Calculated properties

## TiNb15 (Pm-3m), +1.6% biaxial strain in the (110) plane
PET-OMAD-S (machine-learned potential) results
energy difference ΔE with respect to the unstrained lattice: 2.569 meV/atom
avg. in-plane stress (+ = tension): 1.516 GPa

## WMo$_{3}$Zr$_{2}$O$_{16}$ (#1), +0.5% (001) biaxial strain
DFT (PBEsol) results
energy difference ΔE with respect to the unstrained lattice: 0.253 meV/atom
avg. in-plane stress (+ = tension): 0.956 GPa

## ε-TeI$_{4}$, +1.5% strain applied along the [001] axis
PET-MAD-S 1.6+D3(BJ) (machine-learned potential) results
energy difference ΔE with respect to the unstrained lattice: 0.470 meV/atom
uniaxial normal stress (compression negative): 0.237 GPa

## gamma-InSe (R3m), -2% uniaxial strain along [1-100]
rev-vdW-DF2 results
energy difference ΔE with respect to the unstrained lattice: 1.973 meV/atom
uniaxial normal stress (compression negative): -1.048 GPa